Computed values

NOF3 (space group P63mc), start: r²SCAN
functional: G0W0 from r2SCAN
least direct gap by G0W0 from r2SCAN: 11.09 eV
excess of the least direct gap over the band gap by G0W0 from r2SCAN: 0.07 eV

Au₂K (space group Fd-3m)
functional: r2SCAN meta-GGA
formation energy: -0.33 eV/atom

Au₂BeSn (space group P4/mmm)
functional: r2SCAN meta-GGA
formation energy: 0.03 eV/atom

Zn2SeCl2 (space group I-4m2)
functional: r2SCAN+D4
density-of-states mass of the electrons: 0.29 mₑ
electrons' least distance to the next band, among the states near their edge: 1.85 eV
electron mass in the lightest direction: 0.28 mₑ
electron mass in the heaviest direction: 0.33 mₑ
electrons' distance to the next band at their edge: 1.99 eV
density-of-states mass of the holes: 5.75 mₑ